Simulation summary

Within PET-OMat-S (machine-learned potential), the (010) surface of Ba3Sc2Bi4 in C2/m (9.9 Å film) is found to have a γ<sub>surf</sub> of 0.52 J/m2.

Within MACE-MPA-0 (machine-learned potential), a (001)-oriented W<sub>2</sub>Ti surface in I4/mmm (9.5 Å film) is found to have a γ<sub>surf</sub> of 4.36 J/m2.

a (110)-oriented Al<sub>4</sub>ScY<sub>5</sub> surface in P4/mmm (7.5 Å film) was studied in BEEF-vdW (remark: doubtful: it includes the strain energy of another functional's geometry), where its γ<sub>surf</sub> equals 1.23 J/m2.

a (100)-oriented NaCsPo surface in P4/nmm (8.0 Å film) was studied in DFT (LDA), where its γ<sub>surf</sub> equals 0.38 J/m2.

Within EAM (force field), a (11-20)-oriented Al<sub>2</sub>AgPtTi<sub>2</sub> surface in P-6m2 (6.6 Å film) is found to have a γ<sub>surf</sub> of 1.16 J/m2.

a (100)-oriented MnCaSb<sub>2</sub> surface in P4/nmm (8.6 Å film) was studied in DFT-r2SCAN (remark: not the ground state; doubtful: it includes the strain energy of another functional's geometry), where its γ<sub>surf</sub> equals 0.82 J/m2.

a (10-10)-oriented PdTiSi surface in P-62m (3.7 Å film) was studied in PET-MAD-S 1.6 (machine-learned potential), where its γ<sub>surf</sub> equals 2.18 J/m2.

Within DFT-PBEsol, a (010)-oriented Hg<sub>3</sub>S<sub>2</sub>Te surface in Cc (13.0 Å film) is found to have a γ<sub>surf</sub> of 0.19 J/m2.

a (11-20)-oriented AuInSb<sub>2</sub> surface in P3m1 (8.6 Å film) was studied in r²SCAN+D4 (remark: doubtful: it includes the strain energy of another functional's geometry), where its γ<sub>surf</sub> equals 0.27 J/m2.

Within rMS-RPBEl, a (110)-oriented AuPdYMg surface in F-43m (4.8 Å film) (remark: doubtful: it includes the strain energy of another functional's geometry) is found to have a γ<sub>surf</sub> of 0.92 J/m2.

Within BEEF-vdW, a (10-10)-oriented PbPdYb surface in P-62m (20.3 Å film) (remark: doubtful: it includes the strain energy of another functional's geometry) is found to have a γ<sub>surf</sub> of 0.80 J/m2.

Within optB88-vdW, a (010)-oriented anti-PbCl2-type dirubidium telluride surface (5.5 Å film) (remark: doubtful: it includes the strain energy of another functional's geometry) is found to have a γ<sub>surf</sub> of 0.26 J/m2.